Computed values

Formula  Case  Functional  Remark  log10 of the unblocked reaction probability per gas-surface encounter at 300 °C (no blocking by the layer)
O abstraction from HCOOH* forming CHOH* and O* on Mo(321) functionalized with 1.8 acac per nm²  1.67 nm² cell, acac: acetylacetonate  harmonic transition-state theory on RPBE//rev-vdW-DF2  the layer has a lower arrangement that the search missed; any barrier to entering the layer is left out  -4.9
CH$_3$CH$_2$OH* → CH$_3$CHOH* + H* on Ru(0001) precovered with 2.9 PF$_3$/nm²  in-plane cell area 1.02 nm²  harmonic transition-state theory on optB88-vdW//rev-vdW-DF2  the same calculation in rev-vdW-DF2 missed its lab check on clean surfaces' barriers; any barrier to entering the layer is left out  -0.9
the reaction Rh(acac)(CO)2* → Rh(CO)2* + acac* on Rh(111) precovered with 6.4 CH3 per nm²  1.57 nm² cell, acac: acetylacetonate  harmonic transition-state theory on rev-vdW-DF2  this method missed its lab check on clean surfaces' barriers; any barrier to entering the layer is left out; DFT didn't follow the whole path; may be too fast, as any rise to the separated fragments isn't counted  -10.4
the reaction Ir(C2H4)2(Cp)* → Ir(C2H4)2* + (Cp)* on Ir(111) precovered with 5.6 CO per nm²  1.61 nm² cell  harmonic transition-state theory on optB88-vdW//rev-vdW-DF2  the same calculation in rev-vdW-DF2 missed its lab check on clean surfaces' barriers; any barrier to entering the layer is left out; DFT didn't follow the whole path; may be too fast, as any rise to the separated fragments isn't counted  -4.8